DFT results

Ti3VSi2Ge2 in Pmmm, +1.6% biaxial (001) strain at constant perpendicular cell length; GGA-PBE (remark: doubtful: the average over energy may be far from the value at the Fermi level itself, and can even change the other way); N(E) within ~0.2 eV of E_F: 0.693 states/eV per atom
CrTiHfN3 in Imm2, +2% biaxial (001) strain at constant perpendicular cell length; rSCAN; N(E) within ~0.2 eV of E_F: 0.310 states/eV per atom; spin polarization near the Fermi level: -26.48 %; highest spin magnetic moment among all atomic sites: 2.812 μ_B